| crystal | space group | case | method | average distance between the defect N atom and 3 neighboring Sn atoms [Å] |
|---|---|---|---|---|
| α-SnO | P4/nmm | In on Sn's site next to N on O's site, charge 0, Cs symmetry | PBEsol at r2SCAN's lattice | 2.162 |